tetragonal CoFe$_{4}$NiPd$_{2}$ [I4/mmm, #139] by r2SCAN -> bulk modulus 174 GPa
tetragonal AlSc$_{2}$Zn [P4/mmm, #123] by MACE-MPA-0 (machine-learned potential) -> bulk modulus 69 GPa
tetragonal AsBiGa$_{2}$ [I$\bar{4}$2d, #122] by PBEsol -> bulk modulus 53 GPa
triclinic C$_{4}$H$_{6}$Cl$_{10}$Ge$_{4}$ [P$\bar{1}$, #2] by PET-MAD-S 1.6+D3(BJ) (machine-learned potential) -> bulk modulus 9 GPa
MgSnSe2 [P-6m2] by PBEsol -> bulk modulus 45 GPa
orthorhombic H$_{7}$KMn$_{2}$ [Cmmm, #65] by PBEsol -> bulk modulus 55 GPa
Sc2InSe [P63/mmc] by r2SCAN -> bulk modulus 74 GPa
orthorhombic Fe$_{2}$Ga$_{5}$Sr [Immm, #71] by PET-OMat-S (machine-learned potential) -> bulk modulus 52 GPa
orthorhombic Co$_{5}$Cu [Cmmm, #65] by PET-OMat-S (machine-learned potential) -> bulk modulus 180 GPa
orthorhombic GaInO$_{4}$Sr [Imma, #74] by SevenNet-l3i5 (machine-learned potential) -> bulk modulus 117 GPa
PtNi7 [Cmmm] by MEAM (force field) -> bulk modulus 196 GPa
monoclinic CdSe$_{3}$Te$_{2}$Zn$_{4}$ [Cm, #8] by r2SCAN -> bulk modulus 55 GPa
cubic O$_{3}$SSr$_{4}$ [P$\bar{4}$3m, #215] by PBEsol -> bulk modulus 55 GPa
Rh8Cu [I4/mmm] by r2SCAN -> bulk modulus 263 GPa
H4PbNCl3 [R3] by rev-vdW-DF2 -> bulk modulus 27 GPa
orthorhombic AlB$_{4}$P$_{4}$Sb [Imm2, #44] by MACE-MPA-0 (machine-learned potential) -> bulk modulus 118 GPa